Simulation summary

When Au11SrGe (space group C2/m) is calculated with r2SCAN, the r2SCAN E_ad(COOH) is -0.64 eV, the r2SCAN E_ad(HCOO) is -1.20 eV and the COOH adsorption energy minus HCOO adsorption energy with the r2SCAN meta-GGA functional is 0.56 eV.